[HSE06 on r2SCAN geometries] InGaZnO4 (amorphous, low density, 4.75 g/cm³), In atom (with a share of the trapped electrons; neighbours O at 2.04, 2.10 and 2.10 Å; nearest metal Zn at 2.79 Å; 1.73 Å from the defect) at an O vacancy (charge 0; the missing O was bonded to 2 In and 1 Ga; nearest metals In at 1.7 Å, Ga at 1.7 Å, In at 1.8 Å, Zn at 3.4 Å and In at 3.8 Å) (remark: such values missed their lab check, which had only other elements; a learned potential made the glass): ¹¹⁵In NQCC (C_Q) = 245 MHz, ηQ = 0.33